Simulation summary

LiNi3Ge (#63)
functional: DFT (r2SCAN)
mean Li Bader volume: 2.7 Å^3
mean Ni Bader volume: 12.4 Å^3
mean Ge Bader volume: 14.7 Å^3

V12PtGe3 (#47)
functional: DFT (r2SCAN)
mean V Bader volume: 11.4 Å^3
mean Pt Bader volume: 22.0 Å^3
mean Ge Bader volume: 18.3 Å^3

Co2(SeO3)F2 (Pnma)
functional: r2SCAN+U
mean Co Bader volume: 9.4 Å^3
mean Se Bader volume: 14.3 Å^3
mean O Bader volume: 13.1 Å^3
mean F Bader volume: 12.5 Å^3

Ba4AgInSe6 (#14)
functional: r2SCAN+rVV10
mean Ag Bader volume: 22.4 Å^3
mean Ba Bader volume: 27.8 Å^3
mean In Bader volume: 19.5 Å^3
mean Se Bader volume: 36.3 Å^3

Ba7SbSe5 (#63)
functional: r2SCAN+rVV10
mean Ba Bader volume: 31.0 Å^3
mean Sb Bader volume: 62.3 Å^3
mean Se Bader volume: 43.5 Å^3

CsMnPuF6 (P312)
functional: r2SCAN+U
mean Cs Bader volume: 38.6 Å^3
mean Mn Bader volume: 10.3 Å^3
mean Pu Bader volume: 20.1 Å^3
mean F Bader volume: 18.0 Å^3

LaSnGe (Cmcm)
functional: DFT (r2SCAN)
mean La Bader volume: 24.0 Å^3
mean Sn Bader volume: 31.6 Å^3
mean Ge Bader volume: 27.0 Å^3

BaSrEuBiO6 (P-1)
functional: DFT (r2SCAN)
mean Ba Bader volume: 23.1 Å^3
mean Sr Bader volume: 17.7 Å^3
mean Eu Bader volume: 14.7 Å^3
mean Bi Bader volume: 12.4 Å^3
mean O Bader volume: 15.0 Å^3

C13H7Cl2N2O2 (#2)
functional: r2SCAN+rVV10
mean C Bader volume: 10.0 Å^3
mean H Bader volume: 6.4 Å^3
mean O Bader volume: 17.0 Å^3
mean N Bader volume: 9.3 Å^3
mean Cl Bader volume: 29.6 Å^3

Zr3MnSi2 (#62)
functional: DFT (r2SCAN)
mean Zr Bader volume: 16.2 Å^3
mean Mn Bader volume: 13.9 Å^3
mean Si Bader volume: 22.8 Å^3

NaCrSi2O6 (C2/c)
functional: r2SCAN+U
mean Na Bader volume: 7.7 Å^3
mean Cr Bader volume: 7.7 Å^3
mean Si Bader volume: 2.7 Å^3
mean O Bader volume: 14.0 Å^3

Mg2TaMoO6 (P21/m)
functional: r2SCAN+U
mean Mg Bader volume: 5.0 Å^3
mean Ta Bader volume: 8.9 Å^3
mean Mo Bader volume: 12.2 Å^3
mean O Bader volume: 13.0 Å^3